At the HSE06 hybrid DFT level, the (Ga_{Si}–Se_{Si}) defect complex in Si (charge 0, spin 1/2, about C3v symmetry, nucleus: Si with 4 Si at 2.36 Å, 5.84 Å from the atom with the most spin, mean of 3 alike) (remark: probably depends on the cell's size; the isotropic part lacks core polarization) shows a Fermi-contact hyperfine coupling a for silicon-29 of -17.0 MHz and an axial spin-dipolar term b of the ²⁹Si A-tensor (A∥ = a_iso + 2b) of -0.27 MHz. According to HSE06 hybrid DFT, the (B_{C}–Mg_{Si}) defect complex in 4H-SiC (4H polytype, charge 0, spin 1/2, on the hexagonal site of Si and the quasi-cubic site of C, about C1 symmetry, nucleus: Si with 4 C at 1.86 to 1.89 Å, 1.86 Å from the atom with the most spin, the higher in isotropic coupling's size of 2 such) (remark: this charge is never the stable one; the isotropic part lacks core polarization) has a Fermi-contact hyperfine coupling a for silicon-29 of 27.5 MHz and an axial spin-dipolar term b of the ²⁹Si A-tensor (A∥ = a_iso + 2b) of -0.98 MHz. According to HSE06 hybrid DFT, the (Al_{Si}–Al_{Si}) defect complex in β-Si3N4 in P63/m, No. 176 (charge -1, spin 1/2, about Cs symmetry, nucleus: Si with 4 N at 1.69 to 1.75 Å, 4.4 Å from the atom with the most spin, mean of 2 alike) (remark: the isotropic part lacks core polarization) has a Fermi-contact hyperfine coupling a for silicon-29 of 0.82 MHz and an axial spin-dipolar term b of the ²⁹Si A-tensor (A∥ = a_iso + 2b) of -0.15 MHz. According to PBEsol on HSE06 geometries, the (Ge_{Si}–Cu_{i}) defect complex in low quartz (SiO2) (charge +2, spin 1/2, about C1 symmetry, nucleus: Si with 4 O at 1.57 to 1.69 Å, 2.75 Å from the atom with the most spin) (remark: the isotropic part lacks core polarization) has a Fermi-contact hyperfine coupling a for silicon-29 of 4.82 MHz and an axial spin-dipolar term b of the ²⁹Si A-tensor (A∥ = a_iso + 2b) of -0.41 MHz. At the DD-PBE0 on HSE06 geometries level, Re on Si's site in zinc-blende SiGe in F-43m (an ordered alloy, charge 0, spin 1/2, about D2d symmetry, nucleus: Si with 4 Ge at 2.40 Å, 7.86 Å from the atom with the most spin, mean of 8 alike) (remark: the isotropic part lacks core polarization) shows a Fermi-contact hyperfine coupling a for silicon-29 of -1.40 MHz and an axial spin-dipolar term b of the ²⁹Si A-tensor (A∥ = a_iso + 2b) of -0.25 MHz. At the PBEsol on HSE06 geometries level, Al on Si's site next to P on Si's site in HfSiO4 in I41/amd (charge +1, spin 1/2, about Cs symmetry, nucleus: Si with 4 O at 1.63 Å, 3.31 Å from the atom with the most spin) (remark: the isotropic part lacks core polarization) shows a Fermi-contact hyperfine coupling a for silicon-29 of 3.24 MHz and an axial spin-dipolar term b of the ²⁹Si A-tensor (A∥ = a_iso + 2b) of -0.21 MHz.